DFT results

With r2SCAN, we obtain for monoclinic potassium hexahydridoaluminate (K$_{3}$AlH$_{6}$) (P2$_{1}$/c) a calculated electronic band gap of 3.5 eV.
Calculations on monoclinic Zn$_{2}$Si$_{2}$As$_{3}$P (C2) with an optimally tuned hybrid with spin-orbit coupling yield a calculated electronic band gap of 1.8 eV.
Calculations on BiInO4 (P2/c) with HSE06 yield a calculated electronic band gap of 1.1 eV.
With r2SCAN, we obtain for chalcopyrite CdSnSb$_{2}$ a calculated electronic band gap of 0.0 eV.